LDA predicts that V3Ge [Pm-3n] (on the lattice of V3Sn) has a DOS near E<sub>F</sub> (about ±0.2 eV) of 1.698 states/eV per atom.
PBEsol predicts that Si<sub>5</sub>CSn<sub>4</sub> [R3m, no. 160] (at 6 GPa) has a DOS near E<sub>F</sub> (about ±0.2 eV) of 0.123 states/eV per atom.
HSE06 predicts that CaPdAgSn<sub>2</sub> [I-4m2, no. 119] has a DOS near E<sub>F</sub> (about ±0.2 eV) of 0.375 states/eV per atom.
PBEsol gives TiV3C3 [R3m] (+1.5% biaxial strain in the (0001) plane) a DOS near E<sub>F</sub> (about ±0.2 eV) of 0.727 states/eV per atom, a strain energy per atom of 5.433 meV atom⁻¹ and an avg. in-plane stress (+ = tension) of 5.560 GPa.
r²SCAN predicts that Ta<sub>3</sub>W<sub>3</sub>Mo<sub>2</sub> [Cmm2, no. 35] has a DOS near E<sub>F</sub> (about ±0.2 eV) of 0.599 states/eV per atom.
r2SCAN+rVV10 predicts that SiSe<sub>3</sub> [P2<sub>1</sub>/m, no. 11] has a DOS near E<sub>F</sub> (about ±0.2 eV) of 0.138 states/eV per atom.
LDA gives ordered Ba<sub>0.5</sub>Sr<sub>0.5</sub>Sn<sub>2</sub> [P2/m, no. 10] a DOS near E<sub>F</sub> (about ±0.2 eV) of 0.100 states/eV per atom.
PBEsol gives Ti2NbMn3 [P4/mmm] a DOS near E<sub>F</sub> (about ±0.2 eV) of 0.878 states/eV per atom.
HSE06 predicts that KHfTe<sub>2</sub> [R3m, no. 160] has a DOS near E<sub>F</sub> (about ±0.2 eV) of 0.439 states/eV per atom and a mean carrier speed at the Fermi energy of 5.281 10⁵ m/s.
r2SCAN+rVV10 predicts that CaAu<sub>2</sub>Sn<sub>7</sub> [I4/mmm, no. 139] has a DOS near E<sub>F</sub> (about ±0.2 eV) of 0.424 states/eV per atom.
PBEsol predicts that Zr<sub>3</sub>PbC [Cmcm, no. 63] (+0.8% equibiaxial strain in (010)) has a DOS near E<sub>F</sub> (about ±0.2 eV) of 0.502 states/eV per atom, a strain energy per atom of 1.466 meV atom⁻¹ and an avg. in-plane stress (+ = tension) of 1.520 GPa.
OFR2 gives La<sub>3</sub>Sn<sub>4</sub>Ge<sub>2</sub> [C2/m, no. 12] a DOS near E<sub>F</sub> (about ±0.2 eV) of 0.537 states/eV per atom.
PBEsol+SOC gives BaYFe<sub>4</sub>P<sub>4</sub> [P4/mmm, no. 123] (at 3 GPa) a DOS near E<sub>F</sub> (about ±0.2 eV) of 0.622 states/eV per atom.
HSE06 gives TaSn2S6 [R-3] (+0.75% shear strain between [11-20] and [0001]) a DOS near E<sub>F</sub> (about ±0.2 eV) of 0.190 states/eV per atom.
AM05 gives HfTi<sub>3</sub>C<sub>3</sub>Si [R3m, no. 160] a DOS near E<sub>F</sub> (about ±0.2 eV) of 0.291 states/eV per atom.
MS1 predicts that La<sub>2</sub>CrCu<sub>3</sub>P<sub>4</sub> [P-4m2, no. 115] has a DOS near E<sub>F</sub> (about ±0.2 eV) of 0.239 states/eV per atom, an electron spin polarization in an energy window around E<sub>F</sub> of 1.69 % and a largest local magnetic moment (spin contribution) of 3.727 μ_B.